First-principles data

Formula; System; Theory; Remark; ΔQ (0/-1) [amu^½ Å]; Largest single-atom relaxation between charge states 0 and -1 [Å]
m-HfO2; Bi_Hf center, spin magnetic moments of 1 and 0 μB in charge states 0 and -1, respectively; r2SCAN; one charge is never the lowest (negative U); 1.34; 0.10
low quartz (SiO2); Br_O center, spin magnetic moments of 1 and 0 μB in charge states 0 and -1, respectively; DD-r2SCAN; -; 7.52; 0.55